Simulation summary

The reaction O-BCl2* + N2H4 → O-BCl(NHNH2)* + HCl (co-reactant's ligand exchange; following O-H* + BCl3 → O-BCl2* + HCl; the grafted B is bonded to one O of the surface) on (101) face of α-cristobalite (SiO2) bearing 4.9 single silanols (≡Si–OH) per square nanometre (slab area 1.63 nm² per cell) was studied in r2SCAN+rVV10 (remark: the saddle covers only part of the step), where its H-Cl distance at the transition state (a bond that the reaction forms) equals 2.03 Å, its B-N distance at the transition state (a bond that the reaction forms) equals 1.55 Å, its N-H distance at the transition state (a bond that the reaction breaks) equals 1.06 Å and its B-Cl distance at the transition state (a bond that the reaction breaks) equals 2.88 Å.